Calculated properties

With r²SCAN, we obtain for the potassium manganese telluride KMnTe₂ [#119] a density of 4.31 g/cm³, an energy above competing phases of 127 meV/atom, a cohesive energy of 2.90 eV/atom and a states at Fermi level of 0.38 per eV per atom.

With r²SCAN, we obtain for Cs2KGaF6 [Fm-3m] a density of 4.49 g/cm³, an energy above competing phases of -38 meV/atom and a cohesive energy of 4.12 eV/atom.